DFT results

compound & space group & method & result \\
\hline
Li$_2$Zn & R3m & PW91 & volume 16.8 Å³/atom \\
Cd$_5$SSe$_2$Te$_2$ & Imm2 & PBE0 & computed band gap 1.93 eV \\